First-principles data

Compound, Space group, System, Method, Remark, Result
amorphous In-Ga-Zn oxide (In:Ga:Zn = 1:1:4), -, "O atom (bonded to 2 In and 2 Zn; to 3 In and 1 Zn without the defect; 3.48 Å from the defect) at an O vacancy (charge 0; the missing O was bonded to 1 In, 1 Ga and 1 Zn; nearest metals In at 1.1 Å, Zn at 1.8 Å, Ga at 2.9 Å, Zn at 3.1 Å and Zn at 3.3 Å)", HSE06 on r²SCAN geometries, such values missed their lab check; a learned potential made the glass, ¹⁷O quadrupole coupling C_Q (eQV_zz/h) 1.79 MHz
amorphous InGaZnO4 cooled from the melt at 3 K/ps, -, "O atom (bonded to 1 In, 1 Ga and 1 Zn; to 1 In, 1 Ga and 2 Zn without the defect; 2.53 Å from the defect) at an O vacancy holding two H (charge 0; as two H on metals; the missing O was bonded to 1 In, 1 Ga and 1 Zn; nearest metals Zn at 2.1 Å, In at 2.1 Å, Zn at 2.7 Å, Ga at 3.0 Å and Ga at 3.1 Å)", LAK on r²SCAN geometries, such values missed their lab check; a learned potential made the glass, ¹⁷O quadrupole coupling C_Q (eQV_zz/h) 4.25 MHz
clean Cu(111) surface, -, "reaction [C2H5O]* + Hf(OtBu)4 → OtBu* + [C2H5O]Hf(OtBu)3 (Hf(OtBu)4 = tetrakis(tert-butoxo)hafnium) at a full inhibitor layer of ethanol (bound by EtOH → C2H5O* + ½ H2; 4.7 per nm²), less one molecule per cell,, A = 1.48 nm², P = 10 Pa", transition-state theory on optB88-vdW//r²SCAN+rVV10, "not checked against measurements; from a constrained structure, not a true saddle; with estimated vibrations", "lg(r_net / s⁻¹) per site, competing pathways excluded, T = 150 °C -3.0; lg(r_net / s⁻¹) per site, competing pathways excluded, T = 250 °C -3.3; lg(r_net / s⁻¹) per site, competing pathways excluded, T = 350 °C -3.4"
boron nitride, "F-43m, cubic", "oxygen–vacancy complex (O_N–Va_N), lowest-energy configuration for each charge state", DD-r²SCAN, the pair may not be bound; not checked against measurements, "Ω_rel for q = +2 with EF at the valence-band maximum -0.1 Å^3; relaxation volume in charge state +2 with the Fermi level at the conduction band minimum 1.1 Å^3; biaxial strain coefficient of the defect formation energy ((001) plane, tensile positive), lowest value over all orientations, charge state +2, Fermi energy at the valence-band edge -7 meV/%; biaxial strain coefficient of the defect formation energy ((001) plane, tensile positive), highest value over all orientations, charge state +2, Fermi energy at the valence-band edge 7 meV/%; strain derivative of the defect formation energy for uniaxial stress along [110] (tensile strain positive), charge state +2, EF at the VBM, minimum over defect orientations -12 meV/%; max. dE_f/dε over orientations (uniaxial stress ∥ [110], tensile ε > 0, q = +2, EF = E_VBM) 12 meV/%"
GaAs (F-43m) with 6.25% of the As atoms replaced by S (1.4×10²¹ cm⁻³), -, "non-SOC calculation, ordered array of neutral impurities, host at its undoped r2SCAN lattice constants", TASK on r²SCAN geometries, the same calculation in HSE06 missed its lab check; the sampled k-points may miss some valleys, "optical band gap widening (undoped host, same electron concentration, jellium background) 0.876 eV; conductivity effective mass of the undoped host with an equal electron concentration in jellium 0.237 m_0; intraband plasma frequency of the pure host at equal electron doping with a homogeneous neutralizing background 2.83 eV"
the gas-phase reaction Hf(NMe2)3(NiPr2) → Hf(NHiPr)(NMe2)3 + propene, -, -, ωB97M(2)//PBE0-D3(BJ), not checked against measurements, "ΔH^‡(298 K), single step 283.7 kJ mol⁻¹"
Rh self-diffusion along the Σ5 (001) twist grain boundary in fcc Rh, -, -, r²SCAN, this method missed its lab check, E_f(V_Rh) 1.28 eV
tungsten disilicide, "I4/mmm, tetragonal", "indium diffusion via vacancies, Si-site substitutional–vacancy pair, vacancy also on the Si site", r²SCAN, not checked against measurements; activation energies built on it missed their lab check, "in-plane migration barrier, (001) plane 0.89 eV; upper bound on the migration barrier for three-dimensional diffusion 1.79 eV; highest saddle-point energy for solute jumps, relative to the most stable solute–vacancy pair 0.53 eV"
HNMe2 adsorbed on bare Cu2O(111), -, "undissociated, 0.81 molecules/nm²", r²SCAN+rVV10, -, adsorption energy E_ads (negative = exothermic) -1.88 eV
heavily Al-doped 4H-SiC (P6_3mc) with 2.08% substitution on the C sublattice (1.0×10²¹ cm⁻³), -, "periodic supercell, dopant charge state q = 0, h site next to 4 Si, undoped r2SCAN cell parameters, site point group 3m, SOC not included", r²SCAN, "not checked against measurements; another form is close in energy, and other methods may prefer it", total magnetization per dopant atom 1 μ_B; μ(Al) 0.14 μ_B; magnetic moment on the neighbours of Al 0.19 μ_B
"MgCp2 adsorbed on hydroxylated wurtzite ZnO(10-10), with 3.0 terminal OH, 3.0 bridging OH and 3.0 H2O per nm²", -, "undissociated, 0.75 molecules/nm²", r²SCAN+rVV10, "not checked against measurements; partly dissociated, with a bond stretched by over 18%; the gap nearly closes, so it's sensitive to the cell and method; a bond of the surface opens", adsorption energy E_ads (negative = exothermic) -1.33 eV
reaction SiH4* → SiH3* + H* on Ni/Si-terminated NiSi(111) precovered with 1.3 (Cp) per nm², -, lateral cell area: 1.54 nm², r²SCAN+rVV10//rev-vdW-DF2, "the same calculation in rev-vdW-DF2 missed its lab check on clean surfaces' barriers; an adsorbed state may be short-lived; the barrier may be too low, as DFT didn't follow the whole path; the top lies below the separated reactants or products", barrier height from the adsorbed reactant to the transition state -0.06 eV
T-phase (P42/nmc) Hf0.5Zr0.5O2 (100) film with 8 layers of metal ions and vacuum on both sides, -, "3.6 × 3.6 × 5.2 Å cell setting, Hf/Zr ordered in alternate layers, 1 O removed per 37 Å² of each surface and 2 F added per atom removed", r²SCAN+rVV10, not checked against measurements; it may have no barrier to the lower form; only metastable; the k-mesh can miss a band edge, bulk-referenced electron affinity (average of the two surfaces) 3.56 eV
clean Mo(110) surface, -, "Cl atom (in Cl4Ta; bonded to Ta, and to Mo of the surface; one of 2 alike) of the adsorbed product of the step TaCl5 → TaCl4* + Cl*, adsorbed at an areal density of 0.89/nm²", r²SCAN ΔSCF on r²SCAN+rVV10 geometries, "its lab check passed, but had no case like this; the product may have lower forms", Cl 2p3/2 core-electron binding energy (CEBE) from EF on a scale anchored to one measured line 199.11 eV
amorphous SiBCN with 8% H (modelled as Si28B24N54C8H10), -, "reaction B-N + NH3 → B-NH2 + H-N of one molecule with one B-N bond, at one 1.58 Å bond picked as typical, with the attacked B bonded to 3 N, and the leaving N to 3 B and 1 Si at angles of 103°, 106° and 136° to the bond", rev-vdW-DF2 on r²SCAN+rVV10 geometries, "barely checked against measurements; the glass is a bond-switching model; other bonds change too; this glass's gap and easiest reactions may be those of defects; probably about 0.2 eV too low, to judge by coupled cluster on molecules; includes the molecule's move from another atom, where it may react more easily", ΔE‡ relative to the molecule's lowest minimum beside the bond 2.28 eV
"OH-terminated m-HfO2(-111) (terminal OH: 2.3 nm⁻², bridging OH: 2.3 nm⁻²)", -, "C atom (in C8H11O2Si; bonded to H and 2 C; one of 5 alike) of the adsorbed product of the step O-H* + SiPh(OMe)3 → O-SiPh(OMe)2* + MeOH, adsorbed at an areal density of 0.76/nm²", r²SCAN+rVV10, the product may have lower forms, r(C-H) 1.08 Å; C–C bond length 1.39 Å; perpendicular height above the outermost heavy atom of the adsorbate-free substrate 4.4 Å
an isolated pair of neutral Li and Hf atoms, -, "lowest electronic state found, relative to the separate atoms", scalar-relativistic PBE0, not checked against measurements, energy relative to the separated atoms at R = 0.4 Å 679.5 eV; energy relative to the separated atoms at R = 0.45 Å 487.7 eV; energy relative to the separated atoms at R = 0.5 Å 356.6 eV; energy relative to the separated atoms at R = 0.6 Å 201.6 eV
the gas-phase dissociative ionization e⁻ + CdBr → Cd⁺ + Br + 2 e⁻, -, -, r²SCAN-D4//ωB97X-D3(BJ), not checked against measurements, reaction threshold energy from thermochemistry at 0 K 10.57 eV
AlCu, "C2/m, monoclinic", "(310) facet, outer planes as cut: Cu/Al/Cu/Al at depths of 0.0/0.2/0.6/0.9 Å, axes: 12.1 × 4.1 × 6.9 Å", rev-vdW-DF2, not checked against measurements, work function φ 4.76 eV
gas-phase dissociative ionization e⁻ + SnMe3(CH2tBu) → SnMe3 + CH2tBu⁺ (rearranged) + 2 e⁻, -, -, r²SCAN-D4//ωB97X-D3(BJ), not checked against measurements, reaction threshold energy from thermochemistry at 0 K 9.04 eV
amorphous SiO2 with one OH group per six Si atoms (Si36O75H6 model), -, "reaction Si-OH + HF → Si-F + H2O of one molecule with one Si-OH bond, one 1.6 Å bond screened for low product energy, nearest neighbours 4 O for the attacked Si and 1 H plus 1 Si for the leaving O, whose bond angle is 118°", r²SCAN+rVV10, the glass is a bond-switching model; the highest of 2 saddles, zero-point energy correction to the transition-state energy relative to the free gas and the empty glass 0.03 eV
adsorbed CH3C(CH2)(CH3)N on Si-terminated TaSi2(10-12), -, -, rev-vdW-DF2, -, Bader charge on the adsorbate (net) -2.04 e; ΔΦ (after minus before adsorption) at one adsorbate per 1.53 nm² -0.49 eV; ω_max of the adsorbate (harmonic) 3017 cm⁻¹
gas-phase abstraction reaction of H atoms with PtF6 to give PtF5 and HF, -, -, PBE0-D3(BJ) on a saddle from the learned potential OrbMol-v2, not checked against measurements; DFT didn't confirm this saddle; strong spin-orbit coupling is left out, saddle-point electronic energy relative to the reactant asymptote on the doublet potential energy surface -8.8 kJ mol⁻¹
"freestanding (0001)-oriented film of wurtzite AlN (P63mc, 6 cation layers thick)", -, "2×2 supercell, 3 OH⁻ adsorbed on the positive surface and as many H⁺ on the negative surface per 33 Å² cell", one-shot HSE06 on r²SCAN+rVV10 orbitals and geometries, not checked against measurements; sensitive to the arrangement of H; the k-mesh can miss a band edge, "EA (bulk band edge, positive polar face) 0.83 eV; χ (bulk CBM, P⁻ surface) -0.78 eV"